First-principles data

Formula	Space group	System	experiment	Method	Result
Hf$_2$GeSiO$_8$	#5	neutral Hf vacancy (V$_{\mathrm{Hf}}$) (site 2 of 2), vs. pure elements, 24 atoms/cell	-	r²SCAN	formation enthalpy 19.6 eV
AlB2-type TaB$_2$(10-11)	-	d$_{slab}$ = 4.1 Å	TaB2 (P6/mmm): work function = 4.06 eV (extrapolated to 0 K from linear high-temperature dependence)	PBEsol	E$_{vac}$ − E$_F$ 4.8 eV